Relaxed structures from a DFT study of Al on Si's site next to B on Si's site in SiC (P63mc)

They can include metastable forms and reference structures, such as a clean host or a free molecule. Learned potentials proposed many of the starting structures, and made any amorphous part.

A periodic cell (AlBC200Si198), relaxed in DD-r2SCAN (15.1% exact exchange):
400
Lattice="15.3472 0 0 -7.6736 13.291 0 0 0 20.0951" pbc="T T T"
Si 9.208 0 -0.001
Si 12.277 0 -0.001
Si -1.536 2.659 -0.002
Si 7.674 2.659 -0.002
Si 10.742 2.658 -0.001
Si -3.07 5.317 -0.002
Si 9.208 5.317 -0.002
Si -4.605 7.975 -0.001
Si -1.536 7.977 0.001
Si 1.534 7.976 -0.001
Si 4.604 7.976 -0.001
Si 7.674 7.977 0.001
Si -0.002 10.632 0.001
Si 3.069 10.633 0
Si 6.14 10.632 0.001
C 0 0 1.884
C 3.069 0 1.883
C 6.138 0 1.884
C 9.208 0 1.884
C 12.277 0 1.884
C -1.536 2.659 1.883
C 1.532 2.661 1.881
C 4.605 2.661 1.881
C 7.673 2.659 1.883
C 10.742 2.658 1.884
C -3.07 5.317 1.884
C -0.002 5.319 1.883
C 3.069 5.319 1.882
C 6.139 5.319 1.883
C 9.208 5.317 1.884
C -4.605 7.975 1.884
C -1.537 7.978 1.888
C 1.534 7.976 1.885
C 4.604 7.976 1.885
C 7.674 7.978 1.888
C -6.138 10.634 1.883
C -3.072 10.634 1.883
C -0.004 10.632 1.887
C 3.069 10.633 1.886
C 6.141 10.632 1.887
Si -0.002 1.772 2.509
Si 3.069 1.775 2.496
Si 6.14 1.772 2.509
Si 9.208 1.772 2.512
Si 12.277 1.772 2.512
Si -1.536 4.431 2.511
Si 1.534 4.434 2.508
Si 4.604 4.434 2.508
Si 7.674 4.431 2.511
Si 10.742 4.43 2.512
Si -3.07 7.089 2.512
Si -0.002 7.092 2.512
Si 3.069 7.091 2.512
Si 6.139 7.092 2.512
Si 9.208 7.089 2.512
Si -4.605 9.746 2.511
Si 1.533 9.748 2.515
Si 4.605 9.748 2.515
Si -1.541 9.751 2.521
Si 7.679 9.751 2.521
Si -6.141 12.403 2.508
Si -3.069 12.403 2.508
Si 0 12.405 2.511
Si 3.069 12.405 2.512
Si 6.137 12.405 2.511
C 0 1.772 4.4
C 3.069 1.79 4.393
C 6.138 1.772 4.4
C 9.207 1.772 4.402
C 12.278 1.772 4.402
C -1.535 4.43 4.402
C 1.533 4.436 4.399
C 4.604 4.436 4.399
C 7.673 4.43 4.402
C 10.742 4.429 4.403
C -3.07 7.087 4.403
C -0.003 7.093 4.403
C 3.069 7.092 4.403
C 6.141 7.093 4.403
C 9.208 7.087 4.403
C -4.605 9.741 4.398
C 1.53 9.749 4.406
C 4.608 9.749 4.406
C -1.551 9.756 4.418
C 7.689 9.756 4.418
C -6.138 12.404 4.403
C -3.071 12.404 4.403
C -0.001 12.405 4.4
C 3.069 12.405 4.402
C 6.139 12.405 4.4
Si 6.14 -0.001 5.02
Si 9.208 -0.001 5.023
Si 12.277 -0.001 5.023
Si 15.345 -0.001 5.02
Si 1.529 2.664 5.015
Si 4.609 2.664 5.015
Si 7.674 2.658 5.024
Si 10.742 2.657 5.024
Si 13.811 2.658 5.024
Si -0.004 5.32 5.021
Si 3.069 5.32 5.023
Si 6.142 5.32 5.021
Si 9.208 5.315 5.023
Si 12.277 5.315 5.023
Si -1.54 7.979 5.023
Si 1.532 7.978 5.025
Si 4.605 7.978 5.025
Si 7.678 7.979 5.023
Si 10.742 7.971 5.022
Si -0.009 10.635 5.029
Si 3.069 10.634 5.025
Si 6.147 10.635 5.029
Si -4.605 13.286 4.984
Si -6.11 10.636 5.052
Si -3.099 10.636 5.052
C 3.069 0.233 6.841
C 1.536 2.677 6.894
C 4.602 2.678 6.894
C 7.674 2.655 6.908
C 10.742 2.655 6.908
C 13.811 2.655 6.908
C -0.001 5.321 6.905
C 3.069 5.321 6.907
C 6.139 5.321 6.905
C 9.208 5.313 6.908
C 12.277 5.313 6.908
C -1.539 7.982 6.906
C 1.532 7.978 6.909
C 4.606 7.978 6.909
C 7.677 7.982 6.906
C 10.742 7.965 6.906
C -0.026 10.636 6.911
C 3.069 10.633 6.908
C 6.164 10.636 6.911
C -6.031 10.671 6.946
C -3.178 10.671 6.946
C -1.529 13.284 6.897
C 1.535 13.288 6.905
C 4.602 13.288 6.905
C 7.667 13.284 6.897
Si 7.681 0.88 7.541
Si 10.742 0.882 7.538
Si 13.804 0.88 7.541
Si -0.015 3.55 7.546
Si 3.069 3.549 7.544
Si 6.153 3.55 7.546
Si 9.21 3.541 7.539
Si 12.275 3.541 7.539
Si -1.542 6.204 7.541
Si 1.533 6.207 7.54
Si 4.605 6.207 7.54
Si 7.68 6.204 7.541
Si 10.742 6.195 7.539
Si -3.082 8.855 7.545
Si -0.005 8.865 7.539
Si 3.069 8.862 7.538
Si 6.142 8.865 7.539
Si 9.22 8.855 7.545
Si -1.581 11.517 7.55
Si 1.525 11.518 7.538
Si 4.613 11.518 7.538
Si 7.719 11.517 7.55
Si 1.476 0.895 7.569
Si 4.661 0.896 7.569
B -4.605 11.111 7.656
C -4.605 11.366 9.222
C 1.451 0.925 9.398
C 4.687 0.925 9.398
C 7.693 0.884 9.428
C 10.742 0.885 9.426
C 13.792 0.885 9.428
C 3.069 3.541 9.427
C 9.21 3.545 9.427
C 12.275 3.545 9.427
C -0.009 3.558 9.428
C 6.147 3.558 9.428
C -1.536 6.203 9.426
C 1.534 6.203 9.427
C 4.603 6.203 9.427
C 7.674 6.203 9.426
C 10.742 6.2 9.426
C -3.062 8.842 9.425
C 9.2 8.842 9.425
C 0.001 8.861 9.427
C 3.069 8.86 9.427
C 6.137 8.861 9.427
C -1.53 11.523 9.429
C 1.535 11.518 9.427
C 4.602 11.518 9.427
C 7.668 11.523 9.429
Si 6.15 0.011 10.048
Si 9.214 -0.001 10.05
Si 12.271 -0.001 10.05
Si 15.335 0.011 10.048
Si 1.525 2.653 10.045
Si 4.613 2.653 10.045
Si 7.676 2.657 10.049
Si 10.742 2.657 10.049
Si 13.809 2.657 10.049
Si -3.07 5.316 10.05
Si 3.069 5.313 10.049
Si 9.208 5.316 10.05
Si 1.535 7.975 10.049
Si 4.603 7.975 10.049
Si -6.139 10.634 10.018
Si -3.07 10.634 10.018
Si 0 10.635 10.048
Si 3.069 10.632 10.048
Si 6.138 10.635 10.048
Al -4.605 13.263 9.986
Si -0.002 5.321 10.051
Si 6.139 5.321 10.051
Si -1.529 7.971 10.051
Si 7.667 7.971 10.051
Si 10.742 7.973 10.052
C 6.14 0 11.933
C 9.21 -0.001 11.934
C 12.275 -0.001 11.934
C 15.345 0 11.933
C -1.536 2.658 11.932
C 1.534 2.656 11.93
C 4.604 2.656 11.93
C 7.674 2.658 11.932
C 10.742 2.658 11.932
C -3.07 5.316 11.932
C 0 5.317 11.933
C 3.069 5.315 11.932
C 6.138 5.317 11.933
C 9.208 5.316 11.932
C -4.605 7.974 11.932
C -1.534 7.974 11.932
C 1.534 7.974 11.932
C 4.603 7.974 11.932
C 7.672 7.974 11.932
C -6.133 10.637 11.911
C -3.077 10.637 11.911
C -0.001 10.633 11.931
C 3.069 10.632 11.932
C 6.138 10.633 11.931
C -4.605 13.276 11.976
Si 0.001 1.77 12.559
Si 3.069 1.75 12.553
Si 6.137 1.77 12.559
Si 9.208 1.771 12.561
Si 12.277 1.771 12.561
Si -1.535 4.429 12.56
Si 1.535 4.425 12.559
Si 4.603 4.425 12.559
Si 7.673 4.429 12.56
Si 10.742 4.43 12.56
Si -3.07 7.089 12.56
Si 0 7.089 12.562
Si 3.069 7.087 12.56
Si 6.138 7.089 12.562
Si 9.208 7.089 12.56
Si 1.533 9.747 12.56
Si 4.604 9.747 12.56
Si -4.605 9.752 12.55
Si -1.541 9.751 12.551
Si 7.679 9.751 12.551
Si -6.129 12.41 12.558
Si -3.081 12.41 12.558
Si -0.003 12.407 12.56
Si 3.069 12.404 12.562
Si 6.14 12.407 12.56
C -3.07 7.089 14.45
C 9.208 7.089 14.45
C -4.605 9.749 14.445
C -1.537 9.747 14.444
C 7.675 9.747 14.444
C 0 1.772 14.451
C 3.069 1.775 14.452
C 6.138 1.772 14.451
C 9.208 1.772 14.451
C 12.277 1.772 14.451
C -1.535 4.43 14.451
C 1.534 4.43 14.45
C 4.604 4.43 14.45
C 7.673 4.43 14.45
C 10.742 4.43 14.45
C 0 7.089 14.451
C 3.069 7.089 14.451
C 6.138 7.089 14.451
C 1.534 9.747 14.45
C 4.604 9.747 14.45
C -6.146 12.4 14.456
C -3.063 12.4 14.456
C 0.001 12.405 14.451
C 3.069 12.404 14.452
C 6.137 12.405 14.451
Si 9.208 -0.001 15.071
Si 12.277 -0.001 15.071
Si -1.534 2.657 15.07
Si 1.536 2.657 15.07
Si 4.602 2.657 15.07
Si 7.672 2.657 15.07
Si 10.743 2.658 15.071
Si -3.07 5.317 15.07
Si 0 5.316 15.07
Si 3.069 5.316 15.07
Si 6.138 5.316 15.07
Si 9.208 5.317 15.07
Si -4.605 7.977 15.068
Si -1.536 7.976 15.068
Si 1.534 7.975 15.071
Si 4.604 7.975 15.071
Si 7.674 7.976 15.068
Si -6.14 10.634 15.07
Si -3.07 10.634 15.07
Si -0.002 10.633 15.068
Si 3.069 10.633 15.071
Si 6.14 10.633 15.068
Si -7.674 13.289 15.071
Si -4.605 13.289 15.063
Si -1.536 13.289 15.071
C -0.002 0 16.957
C 3.069 0 16.953
C 6.14 0 16.957
C 9.208 0 16.956
C 12.277 0 16.956
C -1.536 2.658 16.956
C 1.533 2.659 16.956
C 4.604 2.659 16.956
C 7.673 2.658 16.956
C 10.742 2.658 16.956
C -3.07 5.317 16.955
C -0.001 5.317 16.956
C 3.069 5.317 16.955
C 6.139 5.317 16.955
C 9.208 5.317 16.955
C -4.605 7.975 16.954
C -1.535 7.976 16.954
C 1.534 7.975 16.956
C 4.604 7.975 16.956
C 7.673 7.976 16.954
C -6.139 10.631 16.956
C -3.07 10.631 16.956
C -0.001 10.633 16.954
C 3.069 10.633 16.956
C 6.139 10.633 16.954
Si 1.535 0.886 17.581
Si 4.603 0.886 17.581
Si 7.673 0.886 17.583
Si 10.742 0.886 17.583
Si 13.812 0.886 17.583
Si -0.001 3.544 17.582
Si 3.069 3.544 17.581
Si 6.138 3.544 17.582
Si 9.208 3.545 17.583
Si 12.277 3.545 17.583
Si -1.535 6.204 17.582
Si 1.534 6.203 17.582
Si 4.604 6.203 17.582
Si 7.673 6.204 17.582
Si 10.742 6.203 17.582
Si -3.07 8.861 17.583
Si -0.001 8.861 17.583
Si 3.069 8.861 17.584
Si 6.139 8.861 17.583
Si 9.208 8.861 17.583
Si -4.605 11.519 17.581
Si -1.536 11.519 17.582
Si 1.533 11.519 17.583
Si 4.604 11.519 17.583
Si 7.674 11.519 17.582
C 1.534 0.886 19.473
C 4.604 0.886 19.473
C 7.673 0.887 19.475
C 10.742 0.886 19.474
C 13.812 0.887 19.475
C -0.002 3.546 19.474
C 3.069 3.545 19.473
C 6.139 3.546 19.474
C 9.208 3.545 19.474
C 12.277 3.545 19.474
C -1.536 6.204 19.474
C 1.534 6.204 19.474
C 4.604 6.204 19.474
C 7.674 6.204 19.474
C 10.742 6.203 19.473
C -3.07 8.861 19.474
C -0.001 8.861 19.475
C 3.069 8.861 19.475
C 6.139 8.861 19.475
C 9.208 8.861 19.474
C -4.605 11.519 19.473
C -1.535 11.519 19.474
C 1.533 11.518 19.475
C 4.604 11.518 19.475
C 7.673 11.519 19.474
Si -0.001 0 20.093
Si 3.069 0 20.09
Si 6.138 0 20.093
Si 1.533 2.659 20.09
Si 4.604 2.659 20.089
Si -0.001 5.318 20.093
Si 3.069 5.318 20.092
Si 6.139 5.318 20.093
Si -6.139 10.633 20.093
Si -3.07 10.633 20.093

A periodic cell (AlBC200Si198, charge -1, net moment 1 μB), relaxed in DD-r2SCAN (15.1% exact exchange):
400
Lattice="15.3472 0 0 -7.6736 13.291 0 0 0 20.0951" pbc="T T T"
Si 0.001 0.001 0
Si 3.069 0.001 0
Si 6.137 0.001 0
Si 9.207 0.001 0
Si 12.278 0.001 0
Si -1.535 2.659 0
Si 7.673 2.659 0
Si 10.742 2.659 0
Si -3.07 5.317 0
Si -0.001 5.318 -0.001
Si 3.069 5.318 -0.002
Si 6.139 5.318 -0.001
Si 9.208 5.317 0
Si -4.605 7.975 0.001
Si -1.536 7.977 0.003
Si 1.534 7.976 0.001
Si 4.604 7.976 0.001
Si 7.674 7.977 0.003
Si -6.139 10.634 0.001
Si -3.071 10.634 0.001
Si -0.003 10.633 0.003
Si 3.069 10.633 0.002
Si 6.141 10.633 0.003
C 0.001 0.001 1.884
C 3.069 0.003 1.884
C 6.137 0.001 1.884
C 9.207 0.001 1.884
C 12.278 0.001 1.884
C -1.535 2.66 1.883
C 1.532 2.663 1.879
C 4.605 2.663 1.879
C 7.673 2.66 1.883
C 10.742 2.659 1.884
C -3.07 5.318 1.884
C -0.002 5.321 1.883
C 3.069 5.321 1.881
C 6.14 5.321 1.883
C 9.208 5.318 1.884
C -4.605 7.976 1.885
C -1.537 7.98 1.888
C 1.533 7.978 1.885
C 4.604 7.978 1.885
C 7.675 7.98 1.888
C -6.137 10.635 1.884
C -3.072 10.635 1.884
C -0.004 10.634 1.888
C 3.069 10.634 1.886
C 6.142 10.634 1.888
Si 0 1.774 2.513
Si 3.069 1.779 2.505
Si 6.137 1.774 2.513
Si 9.207 1.773 2.513
Si 12.278 1.773 2.513
Si -1.535 4.432 2.513
Si 1.534 4.436 2.51
Si 4.604 4.436 2.51
Si 7.673 4.432 2.513
Si 10.742 4.431 2.514
Si -3.071 7.09 2.515
Si -0.002 7.093 2.514
Si 3.069 7.093 2.513
Si 6.14 7.093 2.514
Si 9.208 7.09 2.515
Si -4.605 9.748 2.517
Si -1.543 9.753 2.525
Si 1.532 9.75 2.517
Si 4.606 9.75 2.517
Si 7.681 9.753 2.525
Si -6.138 12.405 2.517
Si -3.072 12.405 2.517
Si -0.002 12.407 2.515
Si 3.069 12.407 2.514
Si 6.14 12.407 2.515
C 0.001 1.774 4.4
C 3.069 1.79 4.387
C 6.137 1.774 4.4
C 9.207 1.773 4.402
C 12.278 1.773 4.402
C -1.535 4.431 4.402
C 1.533 4.44 4.397
C 4.605 4.44 4.397
C 7.672 4.431 4.402
C 10.742 4.43 4.403
C -3.07 7.088 4.404
C -0.004 7.096 4.403
C 3.069 7.096 4.403
C 6.141 7.096 4.403
C 9.208 7.088 4.404
C -4.605 9.741 4.401
C -1.553 9.758 4.421
C 1.529 9.752 4.406
C 4.608 9.752 4.406
C 7.69 9.758 4.421
C -6.135 12.405 4.406
C -3.075 12.405 4.406
C -0.002 12.407 4.401
C 3.069 12.407 4.402
C 6.14 12.407 4.401
Si 0.003 0 5.026
Si 3.069 0.01 5.013
Si 6.135 0 5.026
Si 9.206 0 5.024
Si 12.279 0 5.024
Si -1.533 2.658 5.026
Si 1.534 2.668 5.021
Si 4.604 2.668 5.021
Si 7.671 2.658 5.026
Si 10.742 2.657 5.025
Si -3.069 5.316 5.026
Si -0.002 5.323 5.024
Si 3.069 5.323 5.023
Si 6.14 5.323 5.023
Si 9.207 5.316 5.026
Si -1.54 7.982 5.027
Si 1.532 7.98 5.026
Si 4.606 7.98 5.026
Si 7.678 7.982 5.027
Si 10.742 7.973 5.028
Si -0.012 10.638 5.032
Si 3.069 10.636 5.026
Si 6.149 10.638 5.032
Si -6.107 10.641 5.063
Si -3.102 10.641 5.063
C 3.069 0.199 6.852
C -1.534 2.656 6.908
C 1.527 2.684 6.896
C 4.611 2.684 6.896
C 7.672 2.656 6.908
C 10.742 2.655 6.908
C -0.005 5.327 6.905
C 3.069 5.325 6.906
C 6.142 5.327 6.905
C 9.207 5.312 6.908
C 12.278 5.312 6.908
C -1.541 7.981 6.908
C 1.531 7.981 6.909
C 4.607 7.981 6.909
C 7.679 7.981 6.908
C 10.742 7.96 6.91
C -0.029 10.638 6.913
C 3.069 10.635 6.909
C 6.167 10.638 6.913
C -1.534 13.286 6.899
C 1.534 13.289 6.906
C 4.604 13.289 6.906
C 7.672 13.286 6.899
C -6.028 10.66 6.955
C -3.182 10.66 6.955
Si 7.671 0.879 7.539
Si 10.742 0.881 7.537
Si 13.814 0.879 7.539
Si 3.069 3.549 7.535
Si 9.207 3.54 7.538
Si 12.278 3.54 7.538
Si -0.005 3.554 7.539
Si 6.143 3.554 7.539
Si -1.539 6.206 7.539
Si 1.533 6.208 7.537
Si 4.605 6.208 7.537
Si 7.677 6.206 7.539
Si 10.742 6.194 7.539
Si -3.082 8.857 7.547
Si -0.008 8.866 7.539
Si 3.069 8.864 7.537
Si 6.145 8.866 7.539
Si 9.219 8.857 7.547
Si 1.522 11.519 7.538
Si 4.616 11.519 7.538
Si 1.503 0.907 7.551
Si 4.635 0.907 7.551
Si -1.592 11.521 7.55
Si 7.73 11.521 7.55
B -4.605 11.11 7.67
C -4.605 11.362 9.243
C 1.454 0.925 9.391
C 4.684 0.925 9.391
C 7.691 0.882 9.427
C 10.742 0.882 9.426
C 13.794 0.882 9.427
C 3.069 3.542 9.423
C 9.209 3.541 9.427
C 12.276 3.541 9.427
C -0.008 3.557 9.427
C 6.145 3.557 9.427
C -1.534 6.198 9.427
C 1.534 6.203 9.426
C 4.603 6.203 9.426
C 7.672 6.198 9.427
C 10.742 6.194 9.428
C -3.058 8.832 9.43
C 9.196 8.832 9.43
C 0 8.858 9.428
C 3.069 8.86 9.427
C 6.138 8.858 9.428
C -1.536 11.519 9.431
C 1.534 11.516 9.427
C 4.604 11.516 9.427
C 7.674 11.519 9.431
Si -0.001 0.01 10.04
Si 6.139 0.01 10.04
Si 1.526 2.646 10.035
Si 4.612 2.646 10.035
Si 7.672 2.655 10.044
Si 10.742 2.654 10.046
Si 13.813 2.655 10.044
Si -0.002 5.316 10.047
Si 3.069 5.309 10.044
Si 6.14 5.316 10.047
Si 9.207 5.312 10.047
Si 12.278 5.312 10.047
Si -1.532 7.965 10.048
Si 1.534 7.974 10.046
Si 4.604 7.974 10.046
Si 7.67 7.965 10.048
Si 10.742 7.968 10.048
Si -6.127 10.622 10.013
Si -3.083 10.622 10.013
Si -0.006 10.634 10.045
Si 3.069 10.632 10.045
Si 6.144 10.634 10.045
Al -4.605 13.245 9.963
Si 1.538 13.289 10.047
Si 4.6 13.289 10.047
C 1.535 2.654 11.927
C 4.603 2.654 11.927
C 7.673 2.656 11.931
C 10.742 2.655 11.932
C 13.812 2.656 11.931
C 0.001 5.315 11.933
C 3.069 5.314 11.93
C 6.137 5.315 11.933
C 9.207 5.313 11.932
C 12.278 5.313 11.932
C -1.533 7.971 11.933
C 1.535 7.973 11.932
C 4.603 7.973 11.932
C 7.671 7.971 11.933
C 10.742 7.97 11.933
C -6.133 10.631 11.914
C -3.076 10.631 11.914
C -0.001 10.631 11.93
C 3.069 10.631 11.931
C 6.139 10.631 11.93
C -1.535 13.289 11.931
C 1.535 13.288 11.933
C 4.602 13.288 11.933
C 7.672 13.289 11.931
C -4.605 13.273 11.972
Si 3.069 1.745 12.545
Si -4.605 9.749 12.549
Si -1.543 9.749 12.549
Si 7.68 9.749 12.549
Si 0.004 1.767 12.555
Si 6.134 1.767 12.555
Si 9.206 1.769 12.558
Si 12.279 1.769 12.558
Si -1.534 4.427 12.558
Si 1.536 4.421 12.555
Si 4.602 4.421 12.555
Si 7.671 4.427 12.558
Si 10.742 4.428 12.558
Si -3.07 7.087 12.558
Si 0 7.086 12.56
Si 3.069 7.085 12.557
Si 6.138 7.086 12.56
Si 9.207 7.087 12.558
Si 1.532 9.746 12.558
Si 4.605 9.746 12.558
Si -6.126 12.407 12.552
Si -3.084 12.407 12.552
Si -0.005 12.405 12.556
Si 3.069 12.403 12.56
Si 6.143 12.405 12.556
C 0 1.77 14.45
C 3.069 1.773 14.45
C 6.138 1.77 14.45
C 1.534 4.429 14.449
C 4.604 4.429 14.449
C 3.069 7.087 14.45
C -4.605 9.746 14.447
C -1.537 9.745 14.445
C 1.534 9.745 14.45
C 4.604 9.745 14.45
C 7.674 9.745 14.445
C 0.001 12.403 14.45
C 6.137 12.403 14.45
C 9.208 1.771 14.45
C 12.277 1.771 14.45
C -1.535 4.429 14.45
C 7.673 4.429 14.45
C 10.742 4.429 14.45
C -3.07 7.087 14.45
C 0 7.087 14.451
C 6.138 7.087 14.451
C 9.208 7.087 14.45
C -6.146 12.398 14.454
C -3.063 12.398 14.454
C 3.069 12.403 14.451
Si -1.533 2.655 15.068
Si 1.537 2.655 15.067
Si 4.601 2.655 15.067
Si 7.671 2.655 15.068
Si 10.742 2.656 15.069
Si -3.069 5.315 15.069
Si 0.001 5.314 15.068
Si 3.069 5.314 15.067
Si 6.137 5.314 15.068
Si 9.207 5.315 15.069
Si -4.605 7.976 15.067
Si -1.535 7.975 15.067
Si 1.534 7.974 15.069
Si 4.603 7.974 15.069
Si 7.673 7.975 15.067
Si -6.14 10.633 15.068
Si -3.07 10.633 15.068
Si -0.002 10.632 15.067
Si 3.069 10.632 15.07
Si 6.14 10.632 15.067
Si -7.673 13.287 15.069
Si -4.605 13.287 15.06
Si -1.537 13.287 15.069
Si 1.533 13.289 15.069
Si 4.604 13.289 15.069
C 3.069 -0.001 16.952
C 6.139 0 16.956
C 9.208 -0.001 16.956
C 12.277 -0.001 16.956
C 15.346 0 16.956
C -1.536 2.658 16.955
C 1.534 2.658 16.955
C 4.604 2.658 16.955
C 7.673 2.658 16.955
C 10.742 2.658 16.955
C -3.07 5.316 16.955
C -0.001 5.316 16.955
C 3.069 5.316 16.954
C 6.139 5.316 16.955
C 9.208 5.316 16.955
C -4.605 7.974 16.955
C -1.536 7.975 16.954
C 1.534 7.975 16.955
C 4.604 7.975 16.955
C 7.673 7.975 16.954
C -3.07 10.631 16.956
C -0.001 10.632 16.954
C 3.069 10.632 16.956
C 6.139 10.632 16.954
C 9.208 10.631 16.956
Si 1.535 0.885 17.581
Si 4.603 0.885 17.581
Si 7.672 0.886 17.583
Si 10.742 0.885 17.583
Si 13.813 0.886 17.583
Si 0 3.544 17.582
Si 3.069 3.544 17.581
Si 6.138 3.544 17.582
Si 9.207 3.544 17.583
Si 12.277 3.544 17.583
Si -1.535 6.203 17.583
Si 1.534 6.202 17.582
Si 4.604 6.202 17.582
Si 7.673 6.203 17.583
Si 10.742 6.203 17.583
Si -3.07 8.861 17.584
Si -0.001 8.861 17.583
Si 3.069 8.861 17.584
Si 6.139 8.861 17.583
Si 9.208 8.861 17.583
Si -4.605 11.519 17.581
Si -1.536 11.519 17.583
Si 1.533 11.518 17.583
Si 4.605 11.518 17.583
Si 7.674 11.519 17.583
C 1.534 0.887 19.473
C 4.603 0.887 19.473
C 7.673 0.887 19.475
C 10.742 0.886 19.474
C 13.812 0.887 19.475
C -0.002 3.546 19.472
C 3.069 3.546 19.472
C 6.139 3.546 19.472
C 9.208 3.545 19.474
C 12.277 3.545 19.474
C -1.536 6.205 19.474
C 1.534 6.204 19.473
C 4.604 6.204 19.473
C 7.674 6.205 19.474
C 10.742 6.203 19.474
C -3.071 8.861 19.475
C -0.001 8.862 19.475
C 3.069 8.862 19.474
C 6.139 8.862 19.475
C 9.208 8.861 19.475
C -4.605 11.52 19.474
C -1.536 11.519 19.474
C 1.533 11.519 19.475
C 4.605 11.519 19.475
C 7.674 11.519 19.474
Si 1.533 2.66 20.092
Si 4.604 2.66 20.092
